Computed values

HSE gives GaAlPdBa (space group R3m) (on the lattice of BaPdZnGa) a DOS within ~0.2 eV of E<sub>F</sub> of 0.620 states/eV per atom and an average v<sub>F</sub> of 4.288 10⁵ m/s.
PBEsol+SOC gives PtYAs (space group P-6m2) a DOS within ~0.2 eV of E<sub>F</sub> of 0.398 states/eV per atom and an average v<sub>F</sub> of 5.373 10⁵ m/s.
LDA gives GaNiPtHf (space group P-6m2) a DOS within ~0.2 eV of E<sub>F</sub> of 0.521 states/eV per atom.
optB88-vdW predicts that Lu<sub>2</sub>Pd<sub>2</sub>PBiO<sub>2</sub> (space group P4mm) (on the lattice of La2Pd2PBiO2) has a DOS within ~0.2 eV of E<sub>F</sub> of 0.617 states/eV per atom.
r²SCAN predicts that Rh<sub>7</sub>Ti (space group Fm-3m) (+2% biaxial strain in the (001) plane) has a DOS within ~0.2 eV of E<sub>F</sub> of 0.884 states/eV per atom, an energy relative to the unstrained structure of 13.89 meV per atom and an average in-plane stress (tensile positive) of 7.723 GPa.
HSE gives Sr2Al3Ge (space group Pmm2) a DOS within ~0.2 eV of E<sub>F</sub> of 0.262 states/eV per atom.
r²SCAN gives SnFeCo<sub>2</sub> (space group P4/mmm) a DOS within ~0.2 eV of E<sub>F</sub> of 0.226 states/eV per atom, an average v<sub>F</sub> of 6.884 10⁵ m/s, a spin polarization near the Fermi level of 27.19 % and a highest spin magnetic moment among all atomic sites of 3.209 Bohr magnetons.
SG4 predicts that Rh<sub>2</sub>MgSrN<sub>2</sub> (space group P4/mmm) has a DOS within ~0.2 eV of E<sub>F</sub> of 0.466 states/eV per atom.
LDA predicts that Pt<sub>2</sub>YLa (space group Amm2) has a DOS within ~0.2 eV of E<sub>F</sub> of 0.674 states/eV per atom and an average v<sub>F</sub> of 4.810 10⁵ m/s.
GGA-PBEsol predicts that Sc<sub>3</sub>Sb<sub>2</sub> (space group R-3m) has a DOS within ~0.2 eV of E<sub>F</sub> of 0.975 states/eV per atom.
LDA gives Sc<sub>2</sub>ZnO (space group R3m) (on the lattice of MgSc2O) a DOS within ~0.2 eV of E<sub>F</sub> of 0.837 states/eV per atom and an average v<sub>F</sub> of 2.245 10⁵ m/s.
HSE12s predicts that InSc<sub>2</sub>Zn (space group Pmmm) has a DOS within ~0.2 eV of E<sub>F</sub> of 0.503 states/eV per atom, an average v<sub>F</sub> of 4.303 10⁵ m/s, an isotropic shear modulus μ (Hill approximation) of 43.18 GPa, a modulus of elasticity (Hill average) of 108.6 GPa, a Poisson's ratio (Hill) of 0.258 and a polycrystalline longitudinal sound velocity of 4.941 km/s.
HSE predicts that CoMoP (space group P-62m) has a DOS within ~0.2 eV of E<sub>F</sub> of 0.246 states/eV per atom.
WC gives MoTiN (space group P4/nmm) a DOS within ~0.2 eV of E<sub>F</sub> of 0.617 states/eV per atom.
TM predicts that MoMn<sub>3</sub> (space group Immm) (-1.6% biaxial strain in the (001) plane) has a DOS within ~0.2 eV of E<sub>F</sub> of 1.105 states/eV per atom, an average v<sub>F</sub> of 2.721 10⁵ m/s, a spin polarization near the Fermi level of 45.31 % and a highest spin magnetic moment among all atomic sites of 1.742 Bohr magnetons.
LDA predicts that Nb<sub>2</sub>TaSiC<sub>4</sub> (space group P3m1) has a DOS within ~0.2 eV of E<sub>F</sub> of 0.494 states/eV per atom.